We ran r²SCAN on CsPTeO5 (space group P-1) and found that its electric field gradient (EFG) V_zz at cesium nuclei is -13.1 ×10²¹ V/m², its Cs quadrupolar asymmetry parameter η_Q is 0.45, its Cs quadrupolar coupling constant C_Q (absolute value) is 1.09 MHz, its frequency of the uppermost Cs NQR line is 0.228 MHz, its electric field gradient (EFG) V_zz at phosphorus nuclei is -4.01 ×10²¹ V/m² and its P quadrupolar asymmetry parameter η_Q is 0.32.
When Bi2La3S (space group #164) is calculated with r2SCAN+rVV10, the electric field gradient (EFG) V_zz at bismuth nuclei is 2.69 ×10²¹ V/m², the Bi quadrupolar asymmetry parameter η_Q is 0.00, the Bi quadrupolar coupling constant C_Q (absolute value) is 27.4 MHz, the frequency of the uppermost Bi NQR line is 4.57 MHz, the electric field gradient (EFG) V_zz at sulfur nuclei is -1.63 ×10²¹ V/m² and the S quadrupolar asymmetry parameter η_Q is 0.00.
We ran r²SCAN on Au6CrPd (space group #123) and found that its electric field gradient (EFG) V_zz at chromium nuclei is 0.01 ×10²¹ V/m², its electric field gradient (EFG) V_zz at palladium nuclei is 0.83 ×10²¹ V/m², its Pd quadrupolar asymmetry parameter η_Q is 0.00, its Pd quadrupolar coupling constant C_Q (absolute value) is 13.3 MHz and its frequency of the uppermost Pd NQR line is 4.00 MHz.
When Ca2CoGe4Ir3 (space group #115) is calculated with r²SCAN, the electric field gradient (EFG) V_zz at calcium nuclei is 1.15 ×10²¹ V/m², the Ca quadrupolar asymmetry parameter η_Q is 0.21, the Ca quadrupolar coupling constant C_Q (absolute value) is 1.13 MHz, the frequency of the uppermost Ca NQR line is 0.242 MHz, the electric field gradient (EFG) V_zz at cobalt nuclei is -4.13 ×10²¹ V/m² and the Co quadrupolar asymmetry parameter η_Q is 0.04.
When Rb2KHoF6 (space group P21/c) is calculated with r²SCAN, the electric field gradient (EFG) V_zz at rubidium nuclei is -2.55 ×10²¹ V/m², the Rb quadrupolar asymmetry parameter η_Q is 0.24, the Rb quadrupolar coupling constant C_Q (absolute value) is 8.23 MHz, the frequency of the uppermost Rb NQR line is 4.16 MHz, the electric field gradient (EFG) V_zz at potassium nuclei is -0.57 ×10²¹ V/m² and the K quadrupolar asymmetry parameter η_Q is 0.64.
When O6Ta2Ti (space group #12) is calculated with r2SCAN+U, the electric field gradient (EFG) V_zz at titanium nuclei is 3.60 ×10²¹ V/m², the Ti quadrupolar asymmetry parameter η_Q is 0.17, the Ti quadrupolar coupling constant C_Q (absolute value) is 21.5 MHz and the frequency of the uppermost Ti NQR line is 4.60 MHz.
We ran r2SCAN+rVV10 on Tl2YUS4 (space group P2/m) and found that its electric field gradient (EFG) V_zz at yttrium nuclei is 1.82 ×10²¹ V/m² and its Y quadrupolar asymmetry parameter η_Q is 0.13.
When Br2CY2 (space group #164) is calculated with r2SCAN+rVV10, the electric field gradient (EFG) V_zz at yttrium nuclei is 0.68 ×10²¹ V/m², the Y quadrupolar asymmetry parameter η_Q is 0.00, the electric field gradient (EFG) V_zz at carbon nuclei is 0.19 ×10²¹ V/m², the C quadrupolar asymmetry parameter η_Q is 0.00, the electric field gradient (EFG) V_zz at bromine nuclei is 4.48 ×10²¹ V/m² and the Br quadrupolar asymmetry parameter η_Q is 0.00.
We ran r2SCAN+U on Mn3O14P4Sr (space group #14) and found that its electric field gradient (EFG) V_zz at strontium nuclei is -4.36 ×10²¹ V/m², its Sr quadrupolar asymmetry parameter η_Q is 0.29, its Sr quadrupolar coupling constant C_Q (absolute value) is 32.1 MHz and its frequency of the uppermost Sr NQR line is 5.32 MHz.
When LaIr4Zn (space group P-6m2) is calculated with r²SCAN, the electric field gradient (EFG) V_zz at lanthanum nuclei is 5.69 ×10²¹ V/m², the La quadrupolar asymmetry parameter η_Q is 0.00, the La quadrupolar coupling constant C_Q (absolute value) is 28.4 MHz, the frequency of the uppermost La NQR line is 6.08 MHz, the electric field gradient (EFG) V_zz at zinc nuclei is -10.3 ×10²¹ V/m² and the Zn quadrupolar asymmetry parameter η_Q is 0.00.
When CuF9Pd3 (space group #9) is calculated with r2SCAN+U, the electric field gradient (EFG) V_zz at copper nuclei is -19.7 ×10²¹ V/m², the Cu quadrupolar asymmetry parameter η_Q is 0.27, the Cu quadrupolar coupling constant C_Q (absolute value) is 105 MHz and the frequency of the uppermost Cu NQR line is 53.2 MHz.
When Al4Co5In (space group #123) is calculated with r²SCAN, the electric field gradient (EFG) V_zz at indium nuclei is -2.79 ×10²¹ V/m², the In quadrupolar asymmetry parameter η_Q is 0.12, the In quadrupolar coupling constant C_Q (absolute value) is 52.1 MHz and the frequency of the uppermost In NQR line is 8.67 MHz.
When MnNi3Zn2 (space group #123) is calculated with r²SCAN, the electric field gradient (EFG) V_zz at manganese nuclei is 1.45 ×10²¹ V/m², the Mn quadrupolar asymmetry parameter η_Q is 0.00, the Mn quadrupolar coupling constant C_Q (absolute value) is 11.6 MHz, the frequency of the uppermost Mn NQR line is 3.48 MHz, the electric field gradient (EFG) V_zz at zinc nuclei is -0.50 ×10²¹ V/m² and the Zn quadrupolar asymmetry parameter η_Q is 0.00.
When dirubidium manganese tetrachloride (Rb2MnCl4) (space group #139) is calculated with r2SCAN+U+rVV10, the electric field gradient (EFG) V_zz at rubidium nuclei is -1.11 ×10²¹ V/m², the Rb quadrupolar asymmetry parameter η_Q is 0.00, the Rb quadrupolar coupling constant C_Q (absolute value) is 3.58 MHz, the frequency of the uppermost Rb NQR line is 1.79 MHz, the electric field gradient (EFG) V_zz at manganese nuclei is -1.26 ×10²¹ V/m² and the Mn quadrupolar asymmetry parameter η_Q is 0.00.
When AgF6KSe (space group #149) is calculated with r²SCAN, the electric field gradient (EFG) V_zz at selenium nuclei is -0.60 ×10²¹ V/m², the Se quadrupolar asymmetry parameter η_Q is 0.00, the electric field gradient (EFG) V_zz at fluorine nuclei is 12.7 ×10²¹ V/m² and the F quadrupolar asymmetry parameter η_Q is 0.28.
When ZnSeBr (space group P2/m) is calculated with r2SCAN+rVV10, the electric field gradient (EFG) V_zz at zinc nuclei is 4.31 ×10²¹ V/m², the Zn quadrupolar asymmetry parameter η_Q is 0.50, the Zn quadrupolar coupling constant C_Q (absolute value) is 12.7 MHz, the frequency of the uppermost Zn NQR line is 3.65 MHz, the electric field gradient (EFG) V_zz at selenium nuclei is 50.1 ×10²¹ V/m² and the Se quadrupolar asymmetry parameter η_Q is 0.30.